Calculated properties

Task: estimate the r2SCAN+rVV10 result for HfO₂:Ni (Pca2₁, 6.25% cation-site substitution, 3.12% of O sites vacant for charge balance) (cell and ions relaxed to zero stress, single Hf₃₀Ni₂O₆₂ SQS cell, single-domain state, 1 along the long axis, 3 along P measured from the fluorite phase) (remark: not checked against measurements).
Answer: stress-form piezoelectric constant (e33) -0.88 C/m², stress-form piezoelectric constant (e31) -0.94 C/m², stress-form piezoelectric constant (e32) -1.11 C/m², stress-form piezoelectric constant (e15) -0.07 C/m² and stress-form piezoelectric constant (e24) 0.61 C/m²

Q: What does HSE06 give for wurtzite AlN with 4.17% B and 4.17% Lu on the cation sublattice (stress-free, Al₄₄B₂Lu₂N₄₈ SQS supercell, one configuration, monodomain) (remark: not checked against measurements)?
A: The stress-form piezoelectric constant (e33) is 1.55 C/m², the stress-form piezoelectric constant (e31) is -0.59 C/m², the stress-form piezoelectric constant (e15) is -0.30 C/m² and the effective piezoelectric stress coefficient e31,f of a clamped film is -1.08 C/m².

Q: What does HSE06 give for wurtzite AlN with 4.17% Mg and 4.17% Ti on the cation sublattice (stress-free, Al₄₄Mg₂Ti₂N₄₈ SQS supercell, one configuration, monodomain) (remark: not checked against measurements)?
A: The stress-form piezoelectric constant (e33) is 1.62 C/m², the stress-form piezoelectric constant (e31) is -0.59 C/m², the stress-form piezoelectric constant (e15) is -0.29 C/m² and the effective piezoelectric stress coefficient e31,f of a clamped film is -1.12 C/m².

Task: estimate the r2SCAN result for ZrO₂:Sr (Pca2₁, 3.12% cation-site substitution, 1.56% of O sites vacant for charge balance) ((001) film with εxx = εyy = -2% in the film plane, one quasirandom Zr₃₁SrO₆₃ supercell, monodomain, index 1 for the long axis, index 3 for the polarization direction relative to fluorite) (remark: not checked against measurements; functionals disagree widely).
Answer: stress-form piezoelectric constant (e33) -0.78 C/m²

Task: estimate the HSE06 result for ZrO₂ (polar orthorhombic, Pca2_1) co-doped with La on 3.12% and Ga on 3.12% of cation sites, with charge-compensating vacancies on 1.56% of the O sublattice (cell and ions relaxed to zero stress, single Zr₃₀LaGaO₆₃ SQS cell, single-domain state, 1 along the long axis, 3 along P measured from the fluorite phase) (remark: not checked against measurements).
Answer: stress-form piezoelectric constant (e33) -1.44 C/m², stress-form piezoelectric constant (e31) -1.82 C/m², stress-form piezoelectric constant (e32) -1.90 C/m², stress-form piezoelectric constant (e15) -0.27 C/m² and stress-form piezoelectric constant (e24) 0.54 C/m²

Task: estimate the LDA result for polar orthorhombic (Pca21) Hf0.5Zr0.5O2 ((001) film at -1% biaxial strain, one quasi-random Hf16Zr16O64 cell, single domain, axis 1 the long one and 3 along the polarization as counted from fluorite) (remark: not checked against measurements).
Answer: stress-form piezoelectric constant (e33) -1.34 C/m², stress-form piezoelectric constant (e31) -0.93 C/m², stress-form piezoelectric constant (e32) -1.54 C/m², stress-form piezoelectric constant (e15) -0.08 C/m² and stress-form piezoelectric constant (e24) 0.81 C/m²

Q: What does LDA give for wurtzite ZnO with 25% Li and 25% Al on the cation sublattice (stress-free, Zn₂₄Li₁₂Al₁₂O₄₈ SQS supercell, one configuration, monodomain) (remark: not checked against measurements)?
A: The stress-form piezoelectric constant (e33) is 1.38 C/m², the stress-form piezoelectric constant (e31) is -0.57 C/m², the stress-form piezoelectric constant (e15) is -0.53 C/m² and the effective piezoelectric stress coefficient e31,f of a clamped film is -1.21 C/m².

Task: estimate the LDA result for Y-doped ferroelectric HfO₂ (Pca21, 6.25% cation substitution, 1.56% of O sites vacant for charge compensation) with dopants filling adjacent (001) cation planes one after another (mechanically free, Hf₃₀Y₂O₆₃ cell, monodomain, long axis as 1, polarization as 3, sign of P taken from the fluorite reference) (remark: not checked against measurements).
Answer: stress-form piezoelectric constant (e33) -1.45 C/m², stress-form piezoelectric constant (e31) -1.06 C/m², stress-form piezoelectric constant (e32) -1.40 C/m², stress-form piezoelectric constant (e15) -0.09 C/m² and stress-form piezoelectric constant (e24) 0.69 C/m²

Q: What does HSE06 give for Hf₀.₅Zr₀.₅O₂ (polar orthorhombic, Pca2_1) co-doped with Al on 12.5% and Ce on 6.25% of cation sites, with charge-compensating vacancies on 3.12% of the O sublattice (cell and ions relaxed to zero stress, single Hf₁₃Zr₁₃Al₄Ce₂O₆₂ SQS cell, single-domain state, 1 along the long axis, 3 along P measured from the fluorite phase) (remark: not checked against measurements; the polar phase is strongly distorted)?
A: The stress-form piezoelectric constant (e33) is -2.50 C/m², the stress-form piezoelectric constant (e31) is -3.10 C/m², the stress-form piezoelectric constant (e32) is -2.87 C/m², the stress-form piezoelectric constant (e15) is -0.34 C/m² and the stress-form piezoelectric constant (e24) is 0.74 C/m².

Task: estimate the HSE06 result for wurtzite AlN with Mg on 4.17% of the cation sites and Hf on 4.17% of the cation sites (stress-free, one quasi-random Al44Mg2Hf2N48 cell, single domain) (remark: not checked against measurements).
Answer: stress-form piezoelectric constant (e33) 1.73 C/m², stress-form piezoelectric constant (e31) -0.63 C/m², stress-form piezoelectric constant (e15) -0.32 C/m² and effective piezoelectric stress coefficient e31,f of a clamped film -1.22 C/m²

Task: estimate the r2SCAN+rVV10 result for wurtzite AlN with Zn on 16.7% of the cation sites and Hf on 16.7% of the cation sites ((0001) film at 0% biaxial strain, one quasi-random Al32Zn8Hf8N48 cell, single domain) (remark: not checked against measurements).
Answer: stress-form piezoelectric constant (e33) 2.11 C/m², stress-form piezoelectric constant (e31) -0.66 C/m², stress-form piezoelectric constant (e15) -0.30 C/m² and effective piezoelectric stress coefficient e31,f of a clamped film -1.64 C/m²

Q: What does r2SCAN+rVV10 give for polar orthorhombic (Pca21) ZrO2 with Mg on 3.12% of the cation sites and compensating vacancies on 1.56% of the O sites ((001) film at -1% biaxial strain, one quasi-random Zr31MgO63 cell, single domain, axis 1 the long one and 3 along the polarization as counted from fluorite) (remark: not checked against measurements)?
A: The stress-form piezoelectric constant (e33) is -1.12 C/m², the stress-form piezoelectric constant (e31) is -0.97 C/m², the stress-form piezoelectric constant (e32) is -1.83 C/m², the stress-form piezoelectric constant (e15) is -0.12 C/m² and the stress-form piezoelectric constant (e24) is 0.78 C/m².

Q: What does r2SCAN give for polar orthorhombic (Pca21) ZrO2 ((111) film at -2% biaxial strain, single domain, axis 1 the long one and 3 along the polarization as counted from fluorite) (remark: not checked against measurements)?
A: The stress-form piezoelectric constant (e33) is -1.94 C/m², the stress-form piezoelectric constant (e31) is -1.45 C/m², the stress-form piezoelectric constant (e32) is -2.04 C/m², the stress-form piezoelectric constant (e15) is -0.20 C/m² and the stress-form piezoelectric constant (e24) is 0.77 C/m².

Q: What does LDA give for wurtzite GaN with 6.25% Zn and 2.08% W on the cation sublattice (stress-free, Ga₄₄Zn₃WN₄₈ SQS supercell, one configuration, monodomain) (remark: not checked against measurements)?
A: The stress-form piezoelectric constant (e33) is 0.83 C/m², the stress-form piezoelectric constant (e31) is -0.48 C/m², the stress-form piezoelectric constant (e15) is -0.30 C/m² and the effective piezoelectric stress coefficient e31,f of a clamped film is -0.70 C/m².

Task: estimate the LDA result for polar orthorhombic (Pca21) HfO2 with Sn on 3.12% of the cation sites and uncompensated vacancies on 3.12% of the O sites (stress-free, one quasi-random Hf31SnO62 cell, single domain, axis 1 the long one and 3 along the polarization as counted from fluorite) (remark: not checked against measurements).
Answer: stress-form piezoelectric constant (e33) -1.39 C/m², stress-form piezoelectric constant (e31) -1.34 C/m², stress-form piezoelectric constant (e32) -1.51 C/m², stress-form piezoelectric constant (e15) -0.18 C/m² and stress-form piezoelectric constant (e24) 0.63 C/m²

Task: estimate the HSE06 result for polar orthorhombic (Pca21) Hf0.25Zr0.75O2 (stress-free, one quasi-random Zr24Hf8O64 cell, single domain, axis 1 the long one and 3 along the polarization as counted from fluorite) (remark: not checked against measurements).
Answer: stress-form piezoelectric constant (e33) -1.38 C/m², stress-form piezoelectric constant (e31) -1.96 C/m², stress-form piezoelectric constant (e32) -1.69 C/m², stress-form piezoelectric constant (e15) -0.32 C/m² and stress-form piezoelectric constant (e24) 0.62 C/m²

Q: What does r2SCAN+rVV10 give for wurtzite AlN with Li on 4.17% of the cation sites and Ti on 8.33% of the cation sites (stress-free, one quasi-random Al42Ti4Li2N48 cell, single domain) (remark: not checked against measurements)?
A: The stress-form piezoelectric constant (e33) is 1.64 C/m², the stress-form piezoelectric constant (e31) is -0.57 C/m², the stress-form piezoelectric constant (e15) is -0.27 C/m² and the effective piezoelectric stress coefficient e31,f of a clamped film is -1.14 C/m².

Task: estimate the r2SCAN+rVV10 result for Hf₀.₅Zr₀.₅O₂:Gd (Pca2₁, 6.25% cation-site substitution, 1.56% of O sites vacant for charge balance) (cell and ions relaxed to zero stress, single Hf₁₅Zr₁₅Gd₂O₆₃ SQS cell, single-domain state, 1 along the long axis, 3 along P measured from the fluorite phase) (remark: not checked against measurements).
Answer: stress-form piezoelectric constant (e33) -1.52 C/m², stress-form piezoelectric constant (e31) -1.37 C/m², stress-form piezoelectric constant (e32) -1.65 C/m², stress-form piezoelectric constant (e15) -0.20 C/m² and stress-form piezoelectric constant (e24) 0.65 C/m²

Q: What does PBEsol give for wz-GaN with a cation-site Lu concentration of 8.33% ((0001) film, equibiaxial strain -2%, one SQS realization (Ga₄₄Lu₄N₄₈), single polarization domain) (remark: not checked against measurements)?
A: The stress-form piezoelectric constant (e33) is 0.62 C/m², the stress-form piezoelectric constant (e31) is -0.60 C/m², the stress-form piezoelectric constant (e15) is -0.40 C/m² and the effective piezoelectric stress coefficient e31,f of a clamped film is -0.79 C/m².

Q: What does r2SCAN give for wz-AlN with a cation-site Sc concentration of 8.33% ((0001) film, equibiaxial strain -3%, one SQS realization (Al₄₄Sc₄N₄₈), single polarization domain) (remark: not checked against measurements)?
A: The stress-form piezoelectric constant (e33) is 1.06 C/m², the stress-form piezoelectric constant (e31) is -0.76 C/m², the stress-form piezoelectric constant (e15) is -0.51 C/m² and the effective piezoelectric stress coefficient e31,f of a clamped film is -1.07 C/m².

Task: estimate the r2SCAN result for polar orthorhombic (Pca21) Hf0.5Zr0.5O2 with La on 3.12% of the cation sites, Al on 3.12% of the cation sites and compensating vacancies on 1.56% of the O sites (stress-free, one quasi-random Hf15Zr15LaAlO63 cell, single domain, axis 1 the long one and 3 along the polarization as counted from fluorite) (remark: not checked against measurements).
Answer: stress-form piezoelectric constant (e33) -1.45 C/m², stress-form piezoelectric constant (e31) -1.60 C/m², stress-form piezoelectric constant (e32) -1.70 C/m², stress-form piezoelectric constant (e15) -0.24 C/m² and stress-form piezoelectric constant (e24) 0.55 C/m²

Q: What does LDA give for wurtzite-phase ZnO in which selenium occupies 2.08% of the anion positions (unstrained single-domain Zn₄₈O₄₇Se supercell) (remark: not checked against measurements)?
A: The stress-form piezoelectric constant (e33) is 1.31 C/m², the stress-form piezoelectric constant (e31) is -0.67 C/m², the stress-form piezoelectric constant (e15) is -0.52 C/m² and the effective piezoelectric stress coefficient e31,f of a clamped film is -1.34 C/m².

Task: estimate the HSE06 result for Hf₀.₅Zr₀.₅O₂:Yb (Pca2₁, 6.25% cation-site substitution, 1.56% of O sites vacant for charge balance) (cell and ions relaxed to zero stress, single Hf₁₅Zr₁₅Yb₂O₆₃ SQS cell, single-domain state, 1 along the long axis, 3 along P measured from the fluorite phase) (remark: not checked against measurements).
Answer: stress-form piezoelectric constant (e33) -1.16 C/m², stress-form piezoelectric constant (e31) -1.56 C/m², stress-form piezoelectric constant (e32) -1.44 C/m², stress-form piezoelectric constant (e15) -0.25 C/m² and stress-form piezoelectric constant (e24) 0.57 C/m²

Task: estimate the r2SCAN+rVV10 result for wurtzite-phase Al₀.₆₇Sc₀.₃₃N in which phosphorus occupies 8.33% of the anion positions (stress-free, Al₃₂Sc₁₆P₄N₄₄ SQS supercell, one configuration, monodomain) (remark: not checked against measurements).
Answer: stress-form piezoelectric constant (e33) 1.87 C/m², stress-form piezoelectric constant (e31) -0.60 C/m², stress-form piezoelectric constant (e15) -0.23 C/m² and effective piezoelectric stress coefficient e31,f of a clamped film -1.49 C/m²

Q: What does PBEsol give for wurtzite Al0.67Sc0.33N with O on 6.25% of the anion sites and compensating vacancies on 2.08% of the cation sites (stress-free, one quasi-random Al31Sc16N45O3 cell, single domain) (remark: not checked against measurements)?
A: The stress-form piezoelectric constant (e33) is 2.51 C/m², the stress-form piezoelectric constant (e31) is -0.69 C/m², the stress-form piezoelectric constant (e15) is -0.25 C/m² and the effective piezoelectric stress coefficient e31,f of a clamped film is -2.39 C/m².

Q: What does r2SCAN+rVV10 give for wz-Al₀.₇₅Sc₀.₂₅N with a cation-site B concentration of 8.33% ((0001) film, equibiaxial strain -3%, one SQS realization (Al₃₂Sc₁₂B₄N₄₈), single polarization domain) (remark: not checked against measurements)?
A: The stress-form piezoelectric constant (e33) is 1.48 C/m², the stress-form piezoelectric constant (e31) is -0.67 C/m², the stress-form piezoelectric constant (e15) is -0.55 C/m² and the effective piezoelectric stress coefficient e31,f of a clamped film is -1.28 C/m².

Q: What does r2SCAN give for wz-AlN:B (8.33 at.% of cations) with B in unbroken [0001] columns (unstrained single-domain Al₄₄B₄N₄₈ supercell) (remark: not checked against measurements)?
A: The stress-form piezoelectric constant (e33) is 1.44 C/m², the stress-form piezoelectric constant (e31) is -0.53 C/m², the stress-form piezoelectric constant (e15) is -0.22 C/m² and the effective piezoelectric stress coefficient e31,f of a clamped film is -0.94 C/m².

Q: What does r2SCAN+rVV10 give for wurtzite AlN with hafnium substituted on 6.25% of cation sites and a compensating cation-vacancy concentration of 2.08% of cation sites ((0001) film, equibiaxial strain -3%, one SQS realization (Al₄₄Hf₃N₄₈), single polarization domain) (remark: not checked against measurements)?
A: The stress-form piezoelectric constant (e33) is 1.10 C/m², the stress-form piezoelectric constant (e31) is -0.73 C/m², the stress-form piezoelectric constant (e15) is -0.56 C/m² and the effective piezoelectric stress coefficient e31,f of a clamped film is -1.03 C/m².

Q: What does r2SCAN give for wurtzite Zn₀.₆₇Mg₀.₃₃O with hafnium substituted on 4.17% of cation sites and a compensating cation-vacancy concentration of 4.17% of cation sites (stress-free, Zn₂₈Mg₁₆Hf₂O₄₈ SQS supercell, one configuration, monodomain) (remark: not checked against measurements)?
A: The stress-form piezoelectric constant (e33) is 1.61 C/m², the stress-form piezoelectric constant (e31) is -0.46 C/m², the stress-form piezoelectric constant (e15) is -0.36 C/m² and the effective piezoelectric stress coefficient e31,f of a clamped film is -1.68 C/m².

Q: What does r2SCAN give for ZrO₂:(Y,F) in the polar Pca2₁ phase, 6.25% cation-site Y and 3.12% anion-site F (cell and ions relaxed to zero stress, single Zr₃₀Y₂O₆₂F₂ SQS cell, single-domain state, 1 along the long axis, 3 along P measured from the fluorite phase) (remark: not checked against measurements)?
A: The stress-form piezoelectric constant (e33) is -1.38 C/m², the stress-form piezoelectric constant (e31) is -1.81 C/m², the stress-form piezoelectric constant (e32) is -1.79 C/m², the stress-form piezoelectric constant (e15) is -0.30 C/m² and the stress-form piezoelectric constant (e24) is 0.71 C/m².

Q: What does r2SCAN give for wurtzite ZnO with 4.17% Na and 4.17% B on the cation sublattice (stress-free, Zn₄₄Na₂B₂O₄₈ SQS supercell, one configuration, monodomain) (remark: not checked against measurements)?
A: The stress-form piezoelectric constant (e33) is 1.19 C/m², the stress-form piezoelectric constant (e31) is -0.58 C/m², the stress-form piezoelectric constant (e15) is -0.48 C/m² and the effective piezoelectric stress coefficient e31,f of a clamped film is -1.17 C/m².

Task: estimate the r2SCAN result for Hf₀.₅Zr₀.₅O₂:Ca (Pca2₁, 3.12% cation-site substitution, 1.56% of O sites vacant for charge balance) ((001) film with εxx = εyy = +2% in the film plane, one quasirandom Zr₁₆Hf₁₅CaO₆₃ supercell, monodomain, index 1 for the long axis, index 3 for the polarization direction relative to fluorite) (remark: not checked against measurements).
Answer: stress-form piezoelectric constant (e33) -1.96 C/m², stress-form piezoelectric constant (e31) -3.25 C/m², stress-form piezoelectric constant (e32) -2.05 C/m², stress-form piezoelectric constant (e15) -0.62 C/m² and stress-form piezoelectric constant (e24) 0.41 C/m²